Computed values

[SevenNet-0 (machine-learned potential)] Ru2PtCuAl2 [P4/mmm]: formation energy = -0.5 eV/atom
[SevenNet-0+D3(BJ) (machine-learned potential)] Hg₂ZnTe₃ [No. 5] (remark: doubtful: it relaxed to a cell whose proportions differ from the given one's by over 8%): formation energy = -0.2 eV/atom
[PET-MAD-S 1.6 (machine-learned potential)] Pb₃Zn₃S₂Se₄ [No. 99]: formation energy = -0.5 eV/atom
[GGA-PBEsol] Al5P2As2Sb [I-4m2]: formation energy = -0.4 eV/atom
[PET-OMAD-S+D3(BJ) (machine-learned potential)] TiSn₃S₅Se₃ [No. 156]: formation energy = -0.7 eV/atom
[GGA-PBEsol] Ru₃Si₂ [No. 187]: formation energy = -0.1 eV/atom
[GGA-PBEsol] CaPbO₂ [No. 51]: formation energy = -2.0 eV/atom
[GGA-PBEsol] ZnTiSn [No. 194] (remark: doubtful: it includes the strain energy of another functional's geometry): formation energy = -0.1 eV/atom